Within DFT-HSE06, the V_{Al}-Cl_{O} complex in alpha-aluminum(III) oxide (charge +1, spin 1/2, about C1 symmetry, nucleus: Cl with 1 O at 1.67 Å and 2 Al at 2.55 to 2.57 Å, part of the defect, 2.26 Å from the atom with the most spin) (remark: the ground state is unsure; the isotropic part lacks core polarization; in a test radical the isotropic part was over 25% off the all-electron value) is found to have a principal ³⁵Cl hyperfine value (smallest in size) of 47.5 MHz, a principal ³⁵Cl hyperfine value (middle in size) of 51.1 MHz and a principal ³⁵Cl hyperfine value (largest in size) of 166 MHz. Cl on O's site in monoclinic ZrO2 in P21/c (charge 0, spin 1/2, on the O site with 3 Zr at a mean 2.09 Å, about C1 symmetry, nucleus: Cl with 3 Zr at 2.44 to 2.60 Å and 3 O at 2.64 to 2.71 Å, part of the defect, 2.44 Å from the atom with the most spin) was studied in DFT-HSE06 (remark: the isotropic part lacks core polarization; in a test radical the isotropic part was over 25% off the all-electron value), where its principal ³⁵Cl hyperfine value (smallest in size) equals -2.37 MHz, its principal ³⁵Cl hyperfine value (middle in size) equals -3.03 MHz and its principal ³⁵Cl hyperfine value (largest in size) equals -3.79 MHz.